Simulation summary

At the DFT-PBEsol level, Ba₂MgSeO₆ (No. 225) (remark: doubtful) shows a ⟨ε∞⟩ of 4.582 and a mean long-wavelength refractive index of 2.141.

According to PET-OMat-S (machine-learned potential), CrCoGe (P-62m) has a K0 of 142 GPa.